Simulation summary

According to DFT (LDA), Cd4ZnS5 (I-4m2, No. 119) has a hole mass (harmonic mean over directions) of 0.300 m_e.
At the DFT-PBEsol level, MgLaCuP2 (P3m1, No. 156) shows a hole mass (harmonic mean over directions) of 0.381 m_e, a shear modulus (Hill average) of 45.26 GPa, a Young's modulus (Hill average) of 114.8 GPa, an elastic constant C11 of 152.5 GPa and an elastic constant C12 of 46.52 GPa.
According to DFT-r2SCAN, MgCdHg2S4 (Pm, No. 6) has a hole mass (harmonic mean over directions) of 0.376 m_e, a highest zone-centre vibration of the computed cell of 335.4 cm⁻¹ and an energy of mixing from MgHgS2 and CdHgS2 in the Pmc21 structure of 2.007 meV/atom.
At the v2-sregTM level, BaSr2PbSb2O (I4mm, No. 107) shows a hole mass (harmonic mean over directions) of 0.278 m_e.
According to SG4, Rb2AuI (R-3m, No. 166) (remark: doubtful) has a hole mass (harmonic mean over directions) of 4.439 m_e.
According to DFT-r2SCAN, PbZn3Te2Se2 (Cmm2) has a hole mass (harmonic mean over directions) of 0.674 m_e and a highest zone-centre vibration of the computed cell of 205.7 cm⁻¹.
At the DFT-PBEsol level, K2Na2ZrSe4 (C2/m) shows a hole mass (harmonic mean over directions) of 0.524 m_e, a shear modulus (Hill average) of 9.97 GPa, a Young's modulus (Hill average) of 25.53 GPa, a Poisson's ratio (Hill average) of 0.280 and a longitudinal speed of sound in a polycrystal of 3.089 km/s.
According to optB86b-vdW, Ge4S2SeTe (Cm) has a hole mass (harmonic mean over directions) of 0.367 m_e.
According to DFT-PBEsol, Li4HgSb2 (R-3m, No. 166) has a hole mass (harmonic mean over directions) of 0.432 m_e.
At the DFT-r2SCAN level, ZrSnS4 (P2/m, No. 10) (remark: doubtful: the gap is so narrow that the bands may be inverted) shows a hole mass (harmonic mean over directions) of 0.651 m_e.
At the DFT (LDA) level, Cs2Li4Br3Cl3 (I222) (remark: doubtful) shows a hole mass (harmonic mean over directions) of 1.706 m_e.
According to AM05, BaLi4As2 (R-3m, No. 166) has a hole mass (harmonic mean over directions) of 0.356 m_e.
According to DFT-r2SCAN, Rb2Ca2SbBi (P4mm) (remark: doubtful) has a hole mass (harmonic mean over directions) of 2.632 m_e.
At the TASK level, caesium auride oxide (Pm-3m, No. 221) shows a hole mass (harmonic mean over directions) of 1.077 m_e.
According to DFT-r2SCAN, CdZn3S3Se (R3m, No. 160) has a hole mass (harmonic mean over directions) of 0.367 m_e.
According to DFT-PBEsol, MgCdPbZnSe4 (I-4, No. 82) has a hole mass (harmonic mean over directions) of 0.645 m_e, a shear modulus (Hill average) of 7.21 GPa, a Young's modulus (Hill average) of 20.59 GPa, a highest zone-centre vibration of the computed cell of 262.6 cm⁻¹, an energy of mixing from Mg2PbZnSe4 and Cd2PbZnSe4 in the I-42m structure of 0.897 meV/atom and a Poisson's ratio (Hill average) of 0.427.